With rVV10, we obtain for CrSiTe3 in R-3 (+1.6% uniaxial strain along [1-100]) a frequency of the lowest Γ-point optical mode (negative values denote imaginary frequencies) of 75.43 cm^-1.